Q: What does r2SCAN give for Pd₂TiO₆ in C2/m, monoclinic?
A: The bulk modulus is 121 GPa.

Task: estimate the r²SCAN+rVV10 result for Nb₃TeIBr₃Cl₃ in Cm, monoclinic.
Answer: bulk modulus 27 GPa

Q: What does r2SCAN give for CsErO₂ in I-42d, tetragonal?
A: The bulk modulus is 43 GPa.

Task: estimate the r2SCAN result for Ca₃Sc₄O₈ in Cmcm, orthorhombic.
Answer: bulk modulus 149 GPa

Task: estimate the r²SCAN+rVV10 result for GeSi₂As₃ in P6₃/mcm, hexagonal.
Answer: bulk modulus 37 GPa

Task: estimate the r2SCAN result for La₂BiV₂O₈(PO₄) in C2/c, monoclinic.
Answer: bulk modulus 123 GPa

Task: estimate the r2SCAN result for Be2GeS4 in I-4.
Answer: bulk modulus 67 GPa

Q: What does r²SCAN+U give for Be₃Fe₂Si₆O₁₈ in P6/mcc, hexagonal?
A: The bulk modulus is 177 GPa.